Cs2SbI5 in I4mm by r2SCAN+rVV10 shifted to the HSE06 gap => refractive index at 589 nm (E ⊥ c) 2.42, index of refraction for c-polarized light (589 nm) 2.06
SbAsS3 in Pnma by r2SCAN+rVV10 => energy offset between the first and second valence bands 0.00 eV
ordered Rb0.5Na1.5TlI3 in C2/m by r2SCAN+rVV10 => Vzz(Rb) -1.89 ×10²¹ V/m², EFG asymmetry (Rb) 0.27, magnitude of the Rb quadrupole coupling constant 6.09 MHz, highest nuclear quadrupole resonance frequency of rubidium 3.08 MHz, Vzz(Tl) -3.11 ×10²¹ V/m², EFG asymmetry (Tl) 0.08
Ca2CdBr6 in C2/m by r2SCAN+rVV10 => hole eff. mass (6° from [10−1]) 0.71 m_e, hole effective mass at 24° from the c* axis 3.8 m_e, hole effective mass along the b axis 5.2 m_e